DFT results

NbCo3(100) (#59) (8.2 Å film) was studied in PBEsol, where its surface energy per unit area equals 2.67 J m⁻².